Q: What does DFT-LDA give for wurtzite AlN containing 8.33 at.% lutetium relative to total cations ((0001) film, -3% biaxial strain, one Al44Lu4N48 SQS, single-domain) (remark: not checked against measurements)?
A: The elastic constant C11 is 402 GPa, the elastic constant C12 is 182 GPa, the elastic constant C13 is 131 GPa, the elastic constant C33 is 400 GPa and the elastic constant C44 is 89 GPa.

Q: What does DFT-LDA give for wurtzite ZnO containing 66.7 at.% magnesium relative to total cations ((0001) film, +1% biaxial strain, one Mg32Zn16O48 SQS, single-domain) (remark: not checked against measurements)?
A: The elastic constant C11 is 205 GPa, the elastic constant C12 is 116 GPa, the elastic constant C13 is 109 GPa, the elastic constant C33 is 135 GPa and the elastic constant C44 is 54 GPa.